Simulation summary

4H-silicon carbide, point defect Cr_C, polytype 4H, cubic-like (k) C position, uncharged, 2 unpaired e⁻, Cr displaced on relaxation to an interstitial-like position next to the vacated site, 1E20 defects/cm3 by PBEsol (partly with r²SCAN force constants) + T-matrix and Boltzmann transport (remark: the same calculation in r2SCAN missed its lab check; leaves out scattering by the defect's spin or reorientation; from a small supercell, whose images affect the defect strongly) -> mode-averaged phonon-defect scattering rate at 2 THz with only the interatomic force constants (IFCs) perturbed 0.55 ns⁻¹, mode-averaged phonon-defect scattering rate at 3 THz with only the interatomic force constants (IFCs) perturbed 3.4 ns⁻¹, mode-averaged phonon-defect scattering rate at 4 THz with only the interatomic force constants (IFCs) perturbed 15 ns⁻¹, mode-averaged phonon-defect scattering rate at 6 THz with only the interatomic force constants (IFCs) perturbed 190 ns⁻¹, mode-averaged phonon-defect scattering rate at 8 THz with only the interatomic force constants (IFCs) perturbed 170 ns⁻¹, mode-averaged phonon-defect scattering rate at 12 THz with only the interatomic force constants (IFCs) perturbed 170 ns⁻¹